gaseous BMe2(dmae), name: (2-dimethylaminoethoxy)dimethylborane; ωB97X-D3(BJ); largest C-B-N angle: 111 degrees; smallest C-B-O angle: 113 degrees; largest C-B-O angle: 115 degrees; N-B-O angle: 96 degrees